Simulation summary

| compound | space group | case | functional | remark | result |
|---|---|---|---|---|---|
| Hf<sub>2</sub>ON<sub>2</sub> | P1, no. 1 | native Hf interstitial (Hf<sub>i</sub>), in the growth that favours it most | r2SCAN with HSE06 band edges | further charges may be stable | formation energy with Fermi level at valence band top (charge -2) 13.08 eV; formation energy with Fermi level at valence band top (charge -3) 16.18 eV; formation energy with Fermi level at valence band top (charge -4) 19.30 eV |
| Ca<sub>3</sub>BN<sub>3</sub> | P4/mmm, no. 123 | La substituting for Ca (La<sub>Ca</sub>), site 1a at 0 0 0, in the growth that favours it most | r2SCAN with HSE06 band edges | further charges may be stable | formation energy with Fermi level at valence band top (charge +1) -0.99 eV |